Computed values

Crystal  Space group  Case  Method  Remark  Result
CuMg14AlO16  Pmmm, no. 47  -  r2SCAN with spin–orbit coupling  The undoped crystal's own electrons and holes change the coefficient by 10 μV/K or more up to 10¹⁸ per cm³ at 900 K, and the second set's often at heavier doping and lower temperature too. Those values hang on the gap, and on giving electrons and holes the same relaxation time. r2SCAN usually makes a gap too narrow. HSE06 gives these bands a gap of 2.64 eV  undoped conductivity over relaxation time (600 K) 6.7e-05 ×10¹⁸ per Ω m s
Ba3NiRuIrO9  P-3m1, no. 164  -  r2SCAN+U  -  quadrupole coupling size (Ir) 173 MHz; highest NQR line (Ir) 86.6 MHz
BaLa2Pt  R3m, no. 160  -  DFT-r2SCAN  -  states at the Fermi level per eV per atom of its element (Ba 5d) 0.93; states at the Fermi level per eV per atom of its element (La 5d) 0.84; states at the Fermi level per eV per atom of its element (La 4f) 0.075; states at the Fermi level per eV per atom of its element (Pt 5d) 0.049
LiYb4AuO8  Cmmm, no. 65  197Au Mössbauer spectrum  DFT-r2SCAN  -  quadrupole splitting (Au) 3.18 mm/s; field gradient Vzz (Au) 30.0 ×10²¹ V/m²; field gradient's asymmetry (Au) 0.00